Simulation summary

[PET-OMat-S (machine-learned potential)] rhombohedral Ta₂Co₃Ru (space group No. 166) (remark: doubtful: the cell and its end members may not have kept one structure): mixing energy relative to TaCo₂ and TaRu₂ in the Fd3̄m structure = -9.977 meV/atom
[OFR2] rhombohedral Ta₂CoRu₃ (space group No. 166) (remark: doubtful: it includes the strain energy of another functional's geometry): mixing energy relative to TaCo₂ and TaRu₂ in the Fd3̄m structure = -12.44 meV/atom